HfV2Co [R-3m] by r2SCAN meta-GGA -> energy of formation -0.1 eV/atom
LaPt4Tl [#186] by r2SCAN meta-GGA -> energy of formation -0.8 eV/atom
Pt9Si [Cmcm] by r2SCAN meta-GGA -> energy of formation -0.2 eV/atom
antiperovskite Fe3RhN by r2SCAN meta-GGA -> energy of formation -0.1 eV/atom
orthorhombic LiGaSe2 by HSE06 hybrid DFT -> energy of formation -1.0 eV/atom
Co3Ga [#194] by r2SCAN meta-GGA -> energy of formation 0.0 eV/atom
GeSb2O7 [#84] by r2SCAN+rVV10 -> energy of formation -1.6 eV/atom
Sc2TiMn [#225] by r2SCAN meta-GGA -> energy of formation 0.0 eV/atom
RuSbO4 [#109] by LAK -> energy of formation -1.5 eV/atom
Na3AlSiO4(CO3) [#11] by HSE06 hybrid DFT -> energy of formation -2.3 eV/atom
HfMo4C5 [R-3m] by r2SCAN meta-GGA -> energy of formation -0.3 eV/atom
KNa2Tl5Co4W4O20 [#1] by r2SCAN+U -> energy of formation -1.7 eV/atom
RhTaMoO7 [#4] by r2SCAN+rVV10 -> energy of formation -2.1 eV/atom
Sr5VSb4 [P-1] by r2SCAN meta-GGA -> energy of formation -1.1 eV/atom
Ca3IrO5 [#2] by r2SCAN+rVV10 -> energy of formation -2.5 eV/atom
BaLa3O3 [#156] by r2SCAN meta-GGA -> energy of formation -2.5 eV/atom
LaMnAlO4 [P1] by r2SCAN+U -> energy of formation -3.2 eV/atom
K3Na2SiP3 [#14] by r2SCAN meta-GGA -> energy of formation -0.5 eV/atom
ScAl4Bi4 [#6] by r2SCAN+rVV10 -> energy of formation -0.1 eV/atom
Lu4FeSbO10 [#6] by r2SCAN+U -> energy of formation -3.1 eV/atom
SnSi6 [#12] by r2SCAN meta-GGA -> energy of formation 0.0 eV/atom
InZrSbO6 [#102] by r2SCAN+rVV10 -> energy of formation -2.4 eV/atom
Co3TiS5 [#164] by r2SCAN+rVV10 -> energy of formation -0.8 eV/atom
Ni4Bi2S [#4] by r2SCAN+rVV10 -> energy of formation 0.0 eV/atom